Q: What does PBE give for monoclinic Ti2N2O in Cc (-1.2% equibiaxial strain in (001))?
A: The volume per atom is 10 Å3/atom.

Q: What does PBEsol give for monoclinic SnSSe in Cc (+0.8% strain applied along the [010] axis)?
A: The energy relative to the unstrained structure is 0.011 meV atom⁻¹ and the uniaxial normal stress (compression negative) is 0.053 GPa.

Q: What does PET-OMat-S (machine-learned potential) give for cubic TaTi3C4 in P-43m?
A: The lowest zone-centre optic mode frequency (negative when imaginary) is 169.4 cm-1.

Task: estimate the PBEsol result for cubic InP in F-43m (+1.2% equibiaxial strain in (001)).
Answer: electron effective mass m* 0.04 m₀
In the lab, unstrained InP (zincblende, F-43m) shows an electron mass of 0.078 m_e.

Task: estimate the LDA result for monoclinic SnGe3Se3Te in Pm (shear strain of +3.6% between the [100] and [010] directions) (remark: doubtful: the gap is so narrow that the bands may be inverted).
Answer: electron effective mass m* 0.26 m₀

Q: What does revPBE give for NbRu2Al in P4/mmm (remark: without LO-TO splitting)?
A: The highest-frequency Γ mode without LO–TO splitting is 366 cm-1.

Task: estimate the r2SCAN+rVV10 result for hexagonal B2NP in P-6m2.
Answer: volume per atom 12 Å3/atom

Q: What does PBEsol give for tetragonal Mg2ZnO3 in I4/mmm (+1.6% equibiaxial strain in (001))?
A: The lowest zone-centre optic mode frequency (negative when imaginary) is 153.0 cm-1, the mean electronic dielectric constant ε∞ is 3.875, the static refractive index n(0) averaged over directions is 1.968 and the double refraction (ne − no) is -0.044.